Simulation summary

| Compound | Space group | Case | Functional | Result |
|---|---|---|---|---|
| PbHg2S3 | Cc, no. 9 | constrained to the CdHg2S3 lattice | r2SCAN | mean NN distance 2.449 Å; average distance from the Pb site to its 4 nearest neighbors 2.854 Å |
| Mn2FeCo | Amm2, no. 38 | (001) biaxial strain, ε = -1% | MEAM (force field) | V/N 11.8 Å³ per atom |
| Fe2Co2Al7 | C2/m | - | BEEF-vdW | density of states within about 0.4 eV of the Fermi energy 0.564 states/eV per atom; electron spin polarization in an energy window around E_F -16.82 %; largest atomic spin magnetic moment 1.240 Bohr magnetons |
| C6N12O16 | P2_1/c, no. 14 | at 3 GPa | DD-PBE0 | theoretical E_gap 5.39 eV |